## Si adatom on the Hf/Si-terminated C49-HfSi₂(001) surface, ideal cut
RPBE + transition-state theory with r2SCAN vibrations results
remark: the same calculation in r2SCAN missed its lab check on pure metals' adatoms; this ideal face wouldn't be stable in equilibrium
decimal logarithm of the defect diffusivity in cm²/s for surface migration along [100] at 300 °C: -6.7